{"compound": "BN", "space_group": "P3m1", "system": "Be_{B} (site 1 of 2), doped with 25% beryllium and biaxially strained by +1% in the (0001) plane", "method": "r2SCAN meta-GGA", "remark": "doubtful: the moment doesn't fit the electron count, so bands are partly filled on this k-mesh", "net spin magnetic moment per cell [μB]": 0.889, "maximum local spin moment [μB]": 0.599}
{"compound": "Zn2Cd2S2SeTe", "space_group": "Pm", "method": "DFT (PBEsol)", "mixing energy relative to Cd4S2SeTe and Zn4S2SeTe in the Pm structure [meV atom⁻¹]": 13.60}